DFT-r2SCAN gives Sr2MoWO6 in C2/m (remark: doubtful) a mixing energy relative to SrMoO₃ and SrWO₃ in the Imma structure of -17.81 meV atom⁻¹.